formula	symmetry	method	result
Hf2Pd2Cu2InAl	P-4m2	r2SCAN	avg. Bader vol. (Hf) 13.6 Å³; avg. Bader vol. (Pd) 21.4 Å³; avg. Bader vol. (Cu) 15.7 Å³; avg. Bader vol. (In) 18.1 Å³; avg. Bader vol. (Al) 9.7 Å³
LaCaB12	P4/mmm	r2SCAN	unscreened intraband plasma energy 4.07 eV; smallest principal Drude plasma energy ħω_p 3.62 eV; lowest plasmon frequency 1.43 eV; width Δ(ħω) of the transparency band above the plasmon 0.68 eV; solar absorptance of an opaque sample 60 %; VLT (10 nm film) 69 %